| Formula | Method | Distance to the nearest Pd atom (at its lowest site) [Å] | Height above the clean surface's outermost atom (at its lowest site) [Å] | Bader charge (at its lowest site) [e] | Magnitude of its Hirshfeld spin moment (at its lowest site) [μB] | Energy in the hcp hollow less that in the fcc hollow [eV] |
|---|---|---|---|---|---|---|
| single chromium atom on the (111) face of palladium | PBEsol | 2.43 | 1.80 | 0.77 | 3.78 | 0.007 |